Simulation summary

* bare Cu2O(111), ordered monolayer of the carboxylic acid C7HF5O2 (R-COOH → RCOO* + H*, R = pentafluorophenyl, H* on a surface anion): r²SCAN+rVV10 on rev-vdW-DF2 geometries (remark: not checked against measurements; a non-stoichiometric surface may be more stable; a small difference, which magnifies errors; at one density or more, includes a rearrangement of the surface; at one density or more, protons moved, so the layer isn't quite the equation's product) grafting energy per additional molecule between grafting densities of 2.15 and 3.23 nm⁻² (negative = favourable) -2.4 eV
* clean rutile SnO2(110), ordered monolayer of the carboxylic acid C7H5F9O2 (R-COOH → RCOO* + H*, R = 1H,1H,2H,2H-perfluorohexyl, H* on a surface anion): rev-vdW-DF2 (remark: not checked against measurements; sensitive to the slab's thickness; a small difference, which magnifies errors) grafting energy per additional molecule between grafting densities of 1.86 and 2.33 nm⁻² (negative = favourable) -2.8 eV, grafting energy per additional molecule between grafting densities of 2.33 and 3.11 nm⁻² (negative = favourable) -1.8 eV
* clean β-Ga2O3 (010) surface, ordered monolayer of C6H6O (R-OH → RO* + H*, R = phenyl, H* on a surface anion): BEEF-vdW on rev-vdW-DF2 geometries (remark: not checked against measurements; the uncoated surface has a lower, rebuilt form; a small difference, which magnifies errors; at one density or more, includes a rearrangement of the surface) grafting energy per additional molecule between grafting densities of 1.46 and 2.91 nm⁻² (negative = favourable) -1.1 eV
* clean rutile TiO2(110), ordered monolayer of the amine C18H39N (R-NH2 → RNH2*, R = octadecyl): rev-vdW-DF2 (remark: not checked against measurements; sensitive to the slab's thickness; a small difference, which magnifies errors) grafting energy per additional molecule between grafting densities of 2.61 and 3.49 nm⁻² (negative = favourable) -2.1 eV
* 4H-SiC(0001) slab whose top Si atoms each carry one OH, ordered monolayer of the aminosilane C15H35NSi (O-H* + R-SiMe2(NMe2) → O-SiMe2R* + HNMe2, R = undecyl): optB88-vdW on rev-vdW-DF2 geometries (remark: not checked against measurements; on the hexagonally stacked one of this polytype's two terraces; a small difference, which magnifies errors) grafting energy per additional molecule between grafting densities of 2.04 and 2.44 nm⁻² (negative = favourable) -0.5 eV
* bare rutile GeO2(110), ordered monolayer of the amine C6H7N (R-NH2 → RNH2*, R = phenyl): rev-vdW-DF2 (remark: not checked against measurements; sensitive to the slab's thickness; a small difference, which magnifies errors; at one density or more, not every molecule is bonded to the surface) grafting energy per additional molecule between grafting densities of 2.80 and 3.74 nm⁻² (negative = favourable) -0.7 eV, grafting energy per additional molecule between grafting densities of 3.74 and 4.20 nm⁻² (negative = favourable) -0.5 eV
* bare (111)-oriented silver surface, ordered monolayer of the carboxylic acid C7HF5O2 (R-COOH → RCOO* + ½ H2, R = pentafluorophenyl): BEEF-vdW on rev-vdW-DF2 geometries (remark: not checked against measurements; a small difference, which magnifies errors) grafting energy per additional molecule between grafting densities of 2.78 and 3.47 nm⁻² (negative = favourable) -0.9 eV, grafting energy per additional molecule between grafting densities of 3.47 and 3.97 nm⁻² (negative = favourable) -0.3 eV
* bare CoSi2(111), ending in a Si-Co-Si trilayer, ordered monolayer of the amine C4H11N (R-NH2 → RNH2*, R = butyl): r²SCAN+rVV10 on rev-vdW-DF2 geometries (remark: not checked against measurements; a small difference, which magnifies errors; at one density or more, not every molecule is bonded to the surface) grafting energy per additional molecule between grafting densities of 3.28 and 4.10 nm⁻² (negative = favourable) -0.7 eV, grafting energy per additional molecule between grafting densities of 4.10 and 5.47 nm⁻² (negative = favourable) -0.5 eV
* bare (111)-oriented gold surface, ordered monolayer of the sulfonic acid C12H26O3S (R-SO3H → RSO3* + ½ H2, R = dodecyl): optB88-vdW on rev-vdW-DF2 geometries (remark: not checked against measurements; without the herringbone reconstruction; a small difference, which magnifies errors) grafting energy per additional molecule between grafting densities of 3.43 and 3.92 nm⁻² (negative = favourable) -1.5 eV, grafting energy per additional molecule between grafting densities of 3.92 and 4.58 nm⁻² (negative = favourable) -2.3 eV
* pristine (001) facet of monoclinic-phase ZrO2, ordered monolayer of the alcohol C18H38O (R-OH → RO* + H*, R = octadecyl, H* on a surface anion): BEEF-vdW on rev-vdW-DF2 geometries (remark: not checked against measurements; the surface may rebuild to a lower form; a small difference, which magnifies errors) grafting energy per additional molecule between grafting densities of 2.48 and 3.73 nm⁻² (negative = favourable) -2.3 eV
* bare (110)-oriented tantalum surface, ordered monolayer of the phosphonic acid C12H27O3P (R-PO(OH)2 → RPO3H* + ½ H2, R = dodecyl): r²SCAN+rVV10 on rev-vdW-DF2 geometries (remark: not checked against measurements; a small difference, which magnifies errors) grafting energy per additional molecule between grafting densities of 3.72 and 4.35 nm⁻² (negative = favourable) -3.3 eV, grafting energy per additional molecule between grafting densities of 4.35 and 5.21 nm⁻² (negative = favourable) -4.3 eV
* bare (0001)-oriented titanium surface, ordered monolayer of the thiol C6H6S (R-SH → RS* + ½ H2, R = phenyl): rev-vdW-DF2 (remark: not checked against measurements; r2SCAN+rVV10's magnetism here may be an artefact; a small difference, which magnifies errors; at one density or more, a ring has leant over, and binds through its carbons; at one density or more, without spin, though the layer may be magnetic; at one density or more, a packing with broken molecules is lower, so the layer may not last) grafting energy per additional molecule between grafting densities of 3.85 and 4.49 nm⁻² (negative = favourable) -1.4 eV
* bare (110)-oriented molybdenum surface, ordered monolayer of the carboxylic acid C11H5F17O2 (R-COOH → RCOO* + ½ H2, R = 1H,1H,2H,2H-perfluorodecyl): BEEF-vdW on rev-vdW-DF2 geometries (remark: not checked against measurements; a small difference, which magnifies errors; at one density or more, a carboxylate has bent over, and binds through its carbon too) grafting energy per additional molecule between grafting densities of 2.86 and 3.58 nm⁻² (negative = favourable) -3.2 eV
* uncoated AlN(10-10) substrate, ordered monolayer of the phosphonic acid C6H7O3P (R-PO(OH)2 → RPO3H* + H*, R = phenyl, H* on a surface anion): BEEF-vdW on rev-vdW-DF2 geometries (remark: not checked against measurements; a small difference, which magnifies errors; at one density or more, protons moved, so the layer isn't quite the equation's product; at one density or more, the molecules pull a cation off the surface, and may etch it) grafting energy per additional molecule between grafting densities of 3.24 and 4.32 nm⁻² (negative = favourable) -2.6 eV
* bare (0001)-oriented ruthenium surface, ordered monolayer of the carboxylic acid C19H38O2 (R-COOH → RCOO* + ½ H2, R = octadecyl): optB88-vdW on rev-vdW-DF2 geometries (remark: not checked against measurements; a small difference, which magnifies errors) grafting energy per additional molecule between grafting densities of 3.97 and 4.54 nm⁻² (negative = favourable) -3.6 eV, grafting energy per additional molecule between grafting densities of 4.54 and 5.29 nm⁻² (negative = favourable) -2.8 eV
* bare (111)-oriented iridium surface, ordered monolayer of the carboxylic acid C7H5F9O2 (R-COOH → RCOO* + ½ H2, R = 1H,1H,2H,2H-perfluorohexyl): BEEF-vdW on rev-vdW-DF2 geometries (remark: not checked against measurements; a thicker slab probably binds a little more strongly; a small difference, which magnifies errors) grafting energy per additional molecule between grafting densities of 2.24 and 2.62 nm⁻² (negative = favourable) -1.1 eV, grafting energy per additional molecule between grafting densities of 2.62 and 3.14 nm⁻² (negative = favourable) -1.0 eV
* bare tetragonal SrTiO3(001), SrO-ended, ordered monolayer of the thiol C4H10S (R-SH → RS* + H*, R = butyl, H* on a surface anion): rev-vdW-DF2 (remark: not checked against measurements; a small difference, which magnifies errors; at one density or more, protons moved, so the layer isn't quite the equation's product) grafting energy per additional molecule between grafting densities of 3.30 and 4.95 nm⁻² (negative = favourable) -1.1 eV
* bare (110)-oriented copper surface, ordered monolayer of the phosphonic acid C6H7O3P (R-PO(OH)2 → RPO3H* + ½ H2, R = phenyl): rev-vdW-DF2 (remark: not checked against measurements; a thicker slab binds a little more weakly; a small difference, which magnifies errors) grafting energy per additional molecule between grafting densities of 3.19 and 3.72 nm⁻² (negative = favourable) -3.2 eV
* bare (111)-oriented aluminum surface, ordered monolayer of the phosphonic acid C4H11O3P (R-PO(OH)2 → RPO3* + H2, R = butyl): optB88-vdW on rev-vdW-DF2 geometries (remark: not checked against measurements; a thicker slab binds a little more weakly; a small difference, which magnifies errors; at one density or more, the molecules pull a cation off the surface, and may etch it) grafting energy per additional molecule between grafting densities of 4.15 and 4.84 nm⁻² (negative = favourable) -10.3 eV
* bare (0001) surface of θ-TaN ending in an Ta layer, ordered monolayer of the phosphonic acid C6H7O3P (R-PO(OH)2 → RPO3H* + ½ H2, R = phenyl): optB88-vdW on rev-vdW-DF2 geometries (remark: not checked against measurements; the uncoated surface has a lower, rebuilt form; a small difference, which magnifies errors; at one density or more, a packing with broken molecules is lower, so the layer may not last; at one density or more, not every molecule is bonded to the surface; at one density or more, a ring has leant over, and binds through its carbons; at one density or more, a proton has passed between the heads, so the equation gives their average form) grafting energy per additional molecule between grafting densities of 3.84 and 4.48 nm⁻² (negative = favourable) -3.8 eV
* uncoated TiN(100) substrate, ordered monolayer of the carboxylic acid C7HF5O2 (R-COOH → RCOO* + ½ H2, R = pentafluorophenyl): r²SCAN+rVV10 on rev-vdW-DF2 geometries (remark: not checked against measurements; a small difference, which magnifies errors) grafting energy per additional molecule between grafting densities of 2.80 and 3.20 nm⁻² (negative = favourable) -3.6 eV, grafting energy per additional molecule between grafting densities of 3.20 and 3.74 nm⁻² (negative = favourable) -3.4 eV
* bare Rh(111), ordered monolayer of C6H6O (R-OH → RO* + ½ H2, R = phenyl): rev-vdW-DF2 (remark: not checked against measurements; a small difference, which magnifies errors; at one density or more, a ring has leant over, and binds through its carbons) grafting energy per additional molecule between grafting densities of 3.22 and 4.02 nm⁻² (negative = favourable) -2.9 eV, grafting energy per additional molecule between grafting densities of 4.02 and 4.60 nm⁻² (negative = favourable) 4.0 eV
* bare TiC(100), ordered monolayer of the amine C8H19N (R-NH2 → RNH2*, R = octyl): optB88-vdW on rev-vdW-DF2 geometries (remark: not checked against measurements; a small difference, which magnifies errors) grafting energy per additional molecule between grafting densities of 3.57 and 4.29 nm⁻² (negative = favourable) -1.5 eV, grafting energy per additional molecule between grafting densities of 4.29 and 5.36 nm⁻² (negative = favourable) -1.5 eV
* bare (111)-oriented palladium surface, ordered monolayer of the phosphonic acid C8H19O3P (R-PO(OH)2 → RPO3H* + ½ H2, R = octyl): optB88-vdW on rev-vdW-DF2 geometries (remark: not checked against measurements; r2SCAN+rVV10's magnetism here may be an artefact; a small difference, which magnifies errors; at one density or more, without spin, though the layer may be magnetic) grafting energy per additional molecule between grafting densities of 3.81 and 4.36 nm⁻² (negative = favourable) -1.3 eV
* bare NiAl(110), ordered monolayer of the phosphonic acid C2H7O3P (R-PO(OH)2 → RPO3H* + ½ H2, R = ethyl): optB88-vdW on rev-vdW-DF2 geometries (remark: not checked against measurements; a small difference, which magnifies errors) grafting energy per additional molecule between grafting densities of 3.46 and 4.33 nm⁻² (negative = favourable) -2.9 eV
* bare (111)-oriented nickel surface, ordered monolayer of the phosphonic acid C6H7O3P (R-PO(OH)2 → RPO3H* + ½ H2, R = phenyl): r²SCAN+rVV10 on rev-vdW-DF2 geometries (remark: not checked against measurements; a small difference, which magnifies errors) grafting energy per additional molecule between grafting densities of 3.21 and 3.85 nm⁻² (negative = favourable) -3.1 eV, grafting energy per additional molecule between grafting densities of 3.85 and 4.81 nm⁻² (negative = favourable) -1.5 eV
* uncoated GaN(10-10) substrate, ordered monolayer of the phosphonic acid C12H24F3O3P (R-PO(OH)2 → RPO3H* + H*, R = 12,12,12-trifluorododecyl, H* on a surface anion): r²SCAN+rVV10 on rev-vdW-DF2 geometries (remark: not checked against measurements; a small difference, which magnifies errors; at one density or more, protons moved, so the layer isn't quite the equation's product) grafting energy per additional molecule between grafting densities of 2.43 and 3.04 nm⁻² (negative = favourable) -6.8 eV, grafting energy per additional molecule between grafting densities of 3.04 and 4.06 nm⁻² (negative = favourable) -2.7 eV
* alpha-phase Al2O3 with a clean exposed (0001) plane, ordered monolayer of the carboxylic acid C13H26O2 (R-COOH → RCOO* + H*, R = dodecyl, H* on a surface anion): optB88-vdW on rev-vdW-DF2 geometries (remark: not checked against measurements; a small difference, which magnifies errors) grafting energy per additional molecule between grafting densities of 2.56 and 3.41 nm⁻² (negative = favourable) -4.0 eV
* bare Nb(110), ordered monolayer of the amine C12H27N (R-NH2 → RNH2*, R = dodecyl): BEEF-vdW on rev-vdW-DF2 geometries (remark: not checked against measurements; a small difference, which magnifies errors) grafting energy per additional molecule between grafting densities of 3.72 and 4.34 nm⁻² (negative = favourable) -2.0 eV, grafting energy per additional molecule between grafting densities of 4.34 and 5.21 nm⁻² (negative = favourable) -0.5 eV
* bare (0001)-oriented cobalt surface, ordered monolayer of the sulfonic acid C6H6O3S (R-SO3H → RSO3* + ½ H2, R = phenyl): r²SCAN+rVV10 on rev-vdW-DF2 geometries (remark: not checked against measurements; a small difference, which magnifies errors) grafting energy per additional molecule between grafting densities of 3.17 and 3.81 nm⁻² (negative = favourable) -2.4 eV, grafting energy per additional molecule between grafting densities of 3.81 and 4.76 nm⁻² (negative = favourable) -1.9 eV
* uncoated RuAl(110) substrate, ordered monolayer of the phosphonic acid C6H2F5O3P (R-PO(OH)2 → RPO3H* + ½ H2, R = pentafluorophenyl): BEEF-vdW on rev-vdW-DF2 geometries (remark: not checked against measurements; r2SCAN+rVV10's magnetism here may be an artefact; a small difference, which magnifies errors) grafting energy per additional molecule between grafting densities of 2.66 and 3.19 nm⁻² (negative = favourable) -2.7 eV, grafting energy per additional molecule between grafting densities of 3.19 and 3.99 nm⁻² (negative = favourable) -2.1 eV
* bare (111)-oriented platinum surface, ordered monolayer of the carboxylic acid C9H18O2 (R-COOH → RCOO* + ½ H2, R = octyl): r²SCAN+rVV10 on rev-vdW-DF2 geometries (remark: not checked against measurements; a small difference, which magnifies errors) grafting energy per additional molecule between grafting densities of 3.75 and 4.28 nm⁻² (negative = favourable) -1.1 eV, grafting energy per additional molecule between grafting densities of 4.28 and 5.00 nm⁻² (negative = favourable) -1.2 eV